First-principles data

* LaPd₂In (space group P6₃/mmc), (101̄3) facet: the study of adsorption in HSE06+D4 (starting from r2SCAN's structures) adsorption energy of hydrogen from HSE06 with the D4 dispersion correction -0.67 eV, adsorption energy of sulfur from HSE06 with the D4 dispersion correction -2.83 eV, E_ads(H) − E_ads(S) (HSE06+D4) 2.16 eV
* molybdite (MoO₃): the study of doping limits (r2SCAN+rVV10, against HSE06's band edges) VBM-referenced Fermi energy at the hole-doping limit 1.20 eV